Crystal  Space group  Case  Theory  Result
PtCu2  I4/mmm  -  r2SCAN meta-GGA  a-axis length 2.797 angstrom; c-axis lattice parameter 9.776 angstrom; crystallographic density Dx 13.99 g/cm^3; mean nearest-neighbour (NN) spacing 2.516 angstrom
TiWMoNi  F-43m  -  EAM (force field)  isotropic shear modulus μ (Hill approximation) 74.91 GPa; Young's modulus (Voigt–Reuss–Hill average) 198.6 GPa; stiffness matrix element C11 255.9 GPa; stiffness matrix element C12 156.8 GPa; stiffness matrix element C44 98.86 GPa; ν_VRH 0.326
RuZr3N4  I4/mmm  -  GGA-PBE  density of states within about 0.2 eV of the Fermi energy 0.401 states/eV per atom
Li2CN2 (lithium cyanamide)  I4/mmm  (001) in-plane biaxial strain of +3%  r2SCAN meta-GGA  me* 0.78 m₀